| Formula | Symmetry | Functional | Result |
|---|---|---|---|
| orthorhombic TaW2B4 | Immm | r2SCAN meta-GGA | shear modulus G 219 GPa; elastic modulus (E) 543 GPa; negative ratio of transverse to axial strain 0.24; theoretical density 14.3 g/cc; modulus of hydrostatic compression 345 GPa; universal elastic anisotropy (A_U) 0.19 |
| borcarite (Ca4Mg[B4O6(OH)6](CO3)2) | - | r²SCAN+rVV10 | electron density-of-states effective mass 1.8 m₀; conduction-band effective DOS at 300 K 5.9e+19 cm⁻³; energy difference between the first and second conduction bands 0.70 eV; m_h 6.6 m₀; density of states effective mass of holes 7.5 m₀; effective density of states at the valence band edge at 300 K 5.1e+20 cm⁻³ |
| monoclinic MnPd6Ga2 | C2/m | r2SCAN meta-GGA | first-neighbor distance r(Mn–Pd) 2.56 Å; first-neighbor distance r(Pd–Ga) 2.58 Å |
| Sr3Au2Sn3 | Cmcm | r2SCAN meta-GGA | CIELAB lightness 76; a* coordinate in CIELAB color space 0.00; CIE b* -3; chroma (C*_ab) 3 |